r²SCAN predicts that monoclinic Tb(SO<sub>4</sub>)F·H<sub>2</sub>O (P2<sub>1</sub>/c) has an ω<sub>max</sub> of 3713 cm^-1, a maximum longitudinal phonon frequency at the Gamma point of 3713 cm^-1, a first moment of the normalized phonon density of states of 695 cm^-1, a Debye temperature from the first moment of the phonon density of states of 1334 K, a largest phonon DOS gap of 1969 cm^-1 and an E<sub>ZPE</sub> of 129.3 meV/atom. r²SCAN predicts that AlB2-type CrB<sub>2</sub> has an ω<sub>max</sub> of 949 cm^-1, a first moment of the normalized phonon density of states of 517 cm^-1, a Debye temperature from the first moment of the phonon density of states of 993 K, a largest phonon DOS gap of 45 cm^-1, an E<sub>ZPE</sub> of 96.2 meV/atom and a constant-volume specific heat (Cv, 298 K) of 0.628 J/(g K). In experiments on it, the Debye temperature is 545 K (calorimetric, low-temperature specific heat). r2SCAN+rVV10 gives tetragonal In<sub>2</sub>TeSe<sub>4</sub> (I4/m) an ω<sub>max</sub> of 245 cm^-1, a first moment of the normalized phonon density of states of 126 cm^-1, a Debye temperature from the first moment of the phonon density of states of 242 K, a largest phonon DOS gap of 0 cm^-1, an E<sub>ZPE</sub> of 23.5 meV/atom and a constant-volume specific heat (Cv, 298 K) of 0.250 J/(g K). r²SCAN gives TbCr4Al8 (I4/mmm) an ω<sub>max</sub> of 411 cm^-1, a first moment of the normalized phonon density of states of 235 cm^-1, a Debye temperature from the first moment of the phonon density of states of 451 K, a largest phonon DOS gap of 0 cm^-1, an E<sub>ZPE</sub> of 43.7 meV/atom and a constant-volume specific heat (Cv, 298 K) of 0.496 J/(g K). r²SCAN predicts that monoclinic Ni<sub>2</sub>FeSe<sub>4</sub> (C2/m) has an ω<sub>max</sub> of 232 cm^-1, a first moment of the normalized phonon density of states of 152 cm^-1, a Debye temperature from the first moment of the phonon density of states of 291 K, a largest phonon DOS gap of 0 cm^-1, an E<sub>ZPE</sub> of 28.2 meV/atom and a constant-volume specific heat (Cv, 298 K) of 0.340 J/(g K). r²SCAN gives Ir5B4 (P63/mmc) an ω<sub>max</sub> of 633 cm^-1, a first moment of the normalized phonon density of states of 280 cm^-1, a Debye temperature from the first moment of the phonon density of states of 537 K, a largest phonon DOS gap of 16 cm^-1, an E<sub>ZPE</sub> of 52.1 meV/atom and a constant-volume specific heat (Cv, 298 K) of 0.186 J/(g K). r²SCAN gives tetragonal RhAsO<sub>4</sub> (I4<sub>1</sub>md) (remark: may be too low, without LO-TO splitting) an ω<sub>max</sub> of 852 cm^-1. r2SCAN+U+rVV10 predicts that triclinic Fe(N<sub>2</sub>H<sub>5</sub>)<sub>2</sub>(SO<sub>4</sub>)<sub>2</sub> (P-1) has an ω<sub>max</sub> of 3469 cm^-1, a maximum longitudinal phonon frequency at the Gamma point of 3469 cm^-1, a first moment of the normalized phonon density of states of 1054 cm^-1, a Debye temperature from the first moment of the phonon density of states of 2021 K, a largest phonon DOS gap of 1378 cm^-1 and an E<sub>ZPE</sub> of 195.9 meV/atom. r²SCAN gives HoVO4 (I41/a) an ω<sub>max</sub> of 921 cm^-1, a maximum longitudinal phonon frequency at the Gamma point of 920 cm^-1, a first moment of the normalized phonon density of states of 388 cm^-1, a Debye temperature from the first moment of the phonon density of states of 743 K, a largest phonon DOS gap of 217 cm^-1 and an E<sub>ZPE</sub> of 72.1 meV/atom. r²SCAN predicts that monoclinic Ag<sub>2</sub>Ru<sub>2</sub>O<sub>7</sub> (C2/m) (remark: may be too low, without LO-TO splitting) has an ω<sub>max</sub> of 839 cm^-1. r²SCAN gives cubic SrSi<sub>2</sub> (remark: may be too low, without LO-TO splitting) an ω<sub>max</sub> of 414 cm^-1. r2SCAN+rVV10 gives layered double perovskite Cs<sub>4</sub>Bi<sub>2</sub>CdCl<sub>12</sub> an ω<sub>max</sub> of 297 cm^-1, a first moment of the normalized phonon density of states of 108 cm^-1, a Debye temperature from the first moment of the phonon density of states of 207 K, a largest phonon DOS gap of 42 cm^-1, an E<sub>ZPE</sub> of 20.1 meV/atom and a constant-volume specific heat (Cv, 298 K) of 0.308 J/(g K). r2SCAN+rVV10 gives cubic ZnRh<sub>2</sub>Te<sub>4</sub> (Fd-3m) (remark: may be too low, without LO-TO splitting) an ω<sub>max</sub> of 232 cm^-1. r²SCAN gives orthorhombic La<sub>2</sub>Rh<sub>3</sub>Si<sub>5</sub> (Ibam) an ω<sub>max</sub> of 369 cm^-1, a first moment of the normalized phonon density of states of 206 cm^-1, a Debye temperature from the first moment of the phonon density of states of 395 K, a largest phonon DOS gap of 21 cm^-1, an E<sub>ZPE</sub> of 38.3 meV/atom and a constant-volume specific heat (Cv, 298 K) of 0.312 J/(g K). r²SCAN predicts that monoclinic CuNb<sub>2</sub>O<sub>6</sub> (C2) has an ω<sub>max</sub> of 877 cm^-1, a maximum longitudinal phonon frequency at the Gamma point of 877 cm^-1, a first moment of the normalized phonon density of states of 360 cm^-1, a Debye temperature from the first moment of the phonon density of states of 690 K, a largest phonon DOS gap of 32 cm^-1 and an E<sub>ZPE</sub> of 66.9 meV/atom. r2SCAN+U+rVV10 predicts that InVSbF6 (P3) has an ω<sub>max</sub> of 506 cm^-1 and a maximum longitudinal phonon frequency at the Gamma point of 505 cm^-1.